HSE06-D3(BJ)//r²SCAN+rVV10 predicts that the reaction Si(acnac)* + Hacnac(g) → Si(acnac)2* + H* (on O) (acnac = 4-iminopent-2-en-2-olate) at a top Si atom (originally bonded to 4 O) on a-SiO₂ carrying 1.4 free OH nm⁻² (1.45 nm² cell) (remark: not checked against measurements; a state may be metastable; another Si also takes a fifth neighbour, which the equation doesn't show; one patch of a glass that a learned potential made; the site is in a strained three-membered ring; the surface is metastable, as it has a lower form) has an energy change on ligand uptake of -0.55 eV. HSE06 ΔSCF on r²SCAN geometries gives a defect pair of Ge substituting for Al and Zr substituting for Al in alpha-alumina (charge 0, atom: O with 2 Al at 1.78 Å and 1 Zr at 2.05 Å, 2.0 Å from the defect) (remark: such values missed their lab check) a change in oxygen 1s binding energy from its perfect-crystal value of -1.00 eV. HSE06 gives Y on C's site in C [Fd-3m] (charge 0, spin 1/2, about Cs symmetry, nucleus: Y with 12 C at 1.94 to 2.65 Å, part of the defect, 1.94 Å from the atom with the most spin) an atomic spin population (Voronoi partitioning) of 0.115 electrons, a site-projected net spin of s character (PAW sphere) of -0.002 electrons, a p-orbital spin population in the atom's PAW sphere of 0.127 electrons, an integrated d spin density inside the atomic PAW sphere of 0.177 electrons and a f-orbital spin population in the atom's PAW sphere of 0.031 electrons. r²SCAN gives Cl trapped at a vacancy of Ti in Ti2CN [I41/amd] (Cl next to 5 Ti and 4 C and 5 N, host C displaced off the lattice sites, including the vacancy's formation, Cl taken from Cl2 gas, removed Ti referred to the pure element) (remark: not checked against measurements) a heat of solution without zero-point correction of 6.59 eV and a solution energy E_sol including zero-point energy of 6.64 eV.